Crystal, Symmetry, System, Method, Remark, Conduction-band effective mass [m₀], experiment
ordered Zr0.25Ti0.75O2, "P-4m2, tetragonal", -, GFN1-xTB (tight binding), -, 1.15, -
21R-SiC, R3m, -0.75% uniaxial strain along [0001], DFT (PBE), -, 0.45, unstrained SiC (phase not stated): electron mass 0.6 m_e (mean value)
Sc2MgGeO6, "P2_1/c, monoclinic", at 5 GPa, r2SCAN meta-GGA, -, 1.84, -
In3PAs2, "C222, orthorhombic", -, r2SCAN meta-GGA, -, 0.03, -
indium monoselenide (InSe), -, "2D sheet, +3% biaxial strain in its plane", PBE+D3(BJ), -, 0.17, -
Al4As3P, P-43m, -, DFT-LDA, -, 0.37, -
NbLuP2I2, "Pm, monoclinic", -, PBE+D3(BJ), doubtful, 0.93, -
AlGaO3, "Cm, monoclinic", -, DFT (PBEsol), -, 0.31, -
boron nitride (BN), "P-6m2, hexagonal", -1% biaxial strain in the (0001) plane, GFN1-xTB (tight binding), doubtful, 1.52, -
Pb6SeTe5, P2/m, +3% shear strain between [100] and [001], DFT (PBE), -, 0.13, -
ordered Zr0.75Ti0.25Se2, "Amm2, orthorhombic", -, DFT (PBE), doubtful, 1.15, -
ordered InGa0.5Al0.5O3, "P-6m2, hexagonal", -, PBEsol+D3(BJ), -, 0.21, -
thallium hexachlorostannate (Tl2SnCl6), "Fm-3m, cubic", +1.6% biaxial strain in the (110) plane, r2SCAN meta-GGA, -, 0.50, -
ordered In0.75Ga0.25Se0.75S0.25, -, "2D sheet, -2.4% biaxial strain in its plane", r2SCAN meta-GGA, doubtful, 0.63, -
Ti2PbSrO6, "Amm2, orthorhombic", -, DFT (PBE), doubtful, 0.77, -
TiPbBa2O6, "Pmm2, orthorhombic", -, revTPSS, -, 0.28, -